DFT results

O7 Ta1 Y3 [P-1] / r2SCAN + spin-orbit coupling / r2SCAN E_g w/ SOC 4.09 eV
Cl1 O12 Sr5 V3 [P6₃/m] / r2SCAN + spin-orbit coupling / r2SCAN E_g w/ SOC 4.36 eV
Ba1 Bi1 Li1 Se3 [P2₁/m] / r2SCAN + spin-orbit coupling / r2SCAN E_g w/ SOC 1.24 eV
Ir1 Rh1 Sb2 Ti2 [Pm] / r2SCAN + spin-orbit coupling / r2SCAN E_g w/ SOC 0.92 eV
Br6 Cs3 Na1 Rb2 [C2/m] / r2SCAN + spin-orbit coupling / r2SCAN E_g w/ SOC 4.68 eV
Mg1 O3 Ti1 [I4/mcm] / r2SCAN + spin-orbit coupling / r2SCAN E_g w/ SOC 2.59 eV [experimental value: Mg1 O3 Ti1 (geikielite, R-3): band gap = 3.7 eV]
Cs2 Ga1 H3 O14 P4 [P2₁/c] / r2SCAN + spin-orbit coupling / r2SCAN E_g w/ SOC 5.93 eV
S6 Sb3 Y1 [P2₁/m] / r2SCAN + spin-orbit coupling / r2SCAN E_g w/ SOC 1.08 eV
Ac1 O9 Rb3 U2 [P-3m1] / r2SCAN + spin-orbit coupling / r2SCAN E_g w/ SOC 1.48 eV
Al2 In1 Sb3 [Cc] / r2SCAN + spin-orbit coupling / r2SCAN E_g w/ SOC 1.14 eV
I2 Sr1 [Pbca] / r2SCAN + spin-orbit coupling / r2SCAN E_g w/ SOC 4.15 eV
Cl6 I1 Nb3 Te1 [P3m1] / r2SCAN + spin-orbit coupling / r2SCAN E_g w/ SOC 0.89 eV
Ca1 P2 Sr2 [Cmc2₁] / r2SCAN + spin-orbit coupling / r2SCAN E_g w/ SOC 1.73 eV
MgHF3 [P21/m] / r2SCAN + spin-orbit coupling / r2SCAN E_g w/ SOC 8.17 eV
Cs1 Rb1 Sb2 Sn2 [P3m1] / r2SCAN + spin-orbit coupling / r2SCAN E_g w/ SOC 0.38 eV
Ba1 F12 P2 [P-4m2] / r2SCAN + spin-orbit coupling / r2SCAN E_g w/ SOC 8.66 eV